Simulation summary

Q: What does PBEsol, with HSE06's band energies give for rhombohedral DySe2Tl in R-3m?
A: The electron mobility μe in the [001] direction is 22 cm²/(V s).